Calculated properties

LAK on r2SCAN geometries predicts that an In atom (bonded to 5 O; to 6 O without the defect; 1.96 Å from the defect) at an O vacancy with one H 2.9 Å away (charge -1; as H on metal; the missing O was bonded to 3 In; the metals nearest to the vacant site are In at 1.9 Å, In at 1.9 Å, In at 2.0 Å, Zn at 2.9 Å and Ga at 3.5 Å) in a-InGaZnO₄ cooled at a rate of 3 × 10¹² K/s (remark: such values missed their lab check, which had only other elements; a learned potential made the glass; metals trap two of the electrons, and in HSE06 such forms are almost never as stable as charge +1; includes a lasting rearrangement of the glass) has a quadrupole coupling constant C_Q of ¹¹⁵In of -136 MHz.
BEEF-vdW on rev-vdW-DF2 geometries gives an ordered monolayer of the thiol C10H5F17S (R-SH → RS* + ½ H2, R = 1H,1H,2H,2H-perfluorodecyl) on bare Nb(110) surface (grafting density 2.61 molecules/nm², 1 per simulation cell) (remark: this kind of calculation missed its lab check; such changes were mostly too negative) a Φ_coated − Φ_uncoated of -0.83 eV.
r²SCAN predicts that an O atom (bonded to 2 In and 1 Ga; 3.67 Å from the defect) at interstitial H (charge +1; as a hydroxyl; nearest metals In at 2.6 Å, Ga at 2.6 Å, In at 2.7 Å, In at 2.8 Å and In at 3.5 Å) in amorphous oxide of In and Ga in the atomic ratio 2:1 (remark: not checked against measurements; a learned potential made the glass; without the cell's charged background, about 0.2 eV higher per unit of positive charge; with the core hole its sign may differ) has an initial-state chemical shift of the O 1s binding energy from its mean in the defect-free film of -0.27 eV and an initial-state O 1s core-level shift (CLS) from the same atom's binding energy in the pristine structure of -0.01 eV.
rev-vdW-DF2 predicts that the reaction Al(CH3CH(CH2)CH3)(acac)* → Al(CH3CH(CH2)CH3)* + acac* on Al/Cu-terminated θ-CuAl2(101) (acac: acetylacetonate) (remark: this method puts whole depositions too far uphill) has a reaction energy relative to isolated adsorbed species, without coadsorbate interactions of 0.77 eV.
transition-state theory on RPBE with r2SCAN+rVV10's prefactor predicts that a single zinc adatom at a close-packed step of Ag(100) (remark: the same calculation in r2SCAN+rVV10 missed its lab check on barriers) has a hopping rate per path along the step edge, at its foot, at 25 °C of 8.5e+08 s⁻¹, a hopping rate per path along the step edge, at its foot, at 100 °C of 4.6e+09 s⁻¹, a hopping rate per path along the step edge, at its foot, at 250 °C of 3.1e+10 s⁻¹ and a hopping rate per path along the step edge, at its foot, at 400 °C of 9.1e+10 s⁻¹.
HSE06 on r2SCAN geometries predicts that a Zn atom (bonded to 4 O at 1.91 to 2.05 Å) in amorphous oxide of Ga and Zn in the atomic ratio 1:1 (pristine, quenched model 3) (remark: such values missed their lab check; a learned potential made the glass) has a QCC C_Q for Zn-67 of -25.3 MHz.
HSE06 predicts that substitutional Zr on the Hf site adjacent to substitutional Mg on the Hf site (ZrHf–MgHf) in baddeleyite-type hafnium(IV) oxide (charge -1, spin 1/2, about C1 symmetry, nucleus: Zr with 7 O at 1.97 to 2.32 Å, part of the defect, 4.33 Å from the atom with the most spin) (remark: this charge is never the stable one; the isotropic part is numerically unsure by about 3 MHz; the isotropic part lacks core polarization) has an isotropic hyperfine parameter a for zirconium-91 of -0.52 MHz.
rev-vdW-DF2 gives an ordered monolayer of the carboxylic acid C19H38O2 (R-COOH → RCOO* + H*, R = octadecyl, H* on a surface anion) on pristine (010) surface of β-Ga₂O₃ (grafting density 2.91 molecules/nm², 2 per simulation cell) (remark: this kind of calculation missed its lab check; such tilts were far too large) a mean chain tilt from the substrate normal of 59 deg.
rev-vdW-DF2 predicts that HCOOH adsorbed on Ru(10-15) precovered with 1.8 (EtCp) per nm² (1.69 nm² cell) (remark: this method missed its lab check on clean surfaces; an adsorbed state may be short-lived) has an adsorption energy, with more negative values meaning stronger binding of -1.32 eV.
r²SCAN gives a Ga atom (bonded to 4 O; 3.53 Å from the defect) at interstitial H (charge +1; as a hydroxyl; nearest metals Ga at 2.4 Å, In at 2.7 Å, Ga at 3.0 Å, Zn at 3.1 Å and Ga at 3.4 Å) in amorphous 1:4:1 indium-gallium-zinc oxide (remark: not checked against measurements; a learned potential made the glass; without the cell's charged background, about 0.2 eV higher per unit of positive charge; with the core hole its sign may differ) an initial-state chemical shift of the Ga 1s binding energy from its mean in the defect-free film of -0.04 eV and an initial-state Ga 1s core-level shift (CLS) from the same atom's binding energy in the pristine structure of 0.07 eV.
r²SCAN gives Cl on C's site next to P on C's site in 4H-SiC in P63mc (4H polytype, charge 0, Cs symmetry, local vibrational mode: the highest of 3, mainly a stretch of Si-P, in a phonon gap) (remark: its lab check passed, but had no case like this) a harmonic wavenumber ν̃ of 678 cm-1.
HSE06 gives a H interstitial defect adjacent to substitutional C on the O site (Hᵢ–C_O) in HfZrO₄ (hafnium zirconate) in Pc, monoclinic (1Hf+2Zr-coordinated O site (mean 2.11 Å), net spin polarization 0 μB in the +1 charge state and 1 μB in the 0 charge state) (remark: one charge is never the lowest (negative U)) a (0/+1) defect level above the top of the valence band of 3.30 eV and a (0/+1) defect level below the bottom of the conduction band of 2.32 eV.